First-principles data

At the r2SCAN+rVV10 level, initially unpassivated ruthenium (10$\bar{1}$0) surface with oxygen adsorbed to an areal density of 26.2 atoms/nm² (0.92 nm² supercell) (remark: a rebuilt layer, which a real surface needn't reach; from a provisional projection; r2SCAN+rVV10's magnetism here may be an artefact) shows an ICOHP(O-Ru), mean for added O bonded to 3 Ru of -3.49 eV and an avg. O-Ru bond order from ICOBI, added O on 3 Ru of 0.49.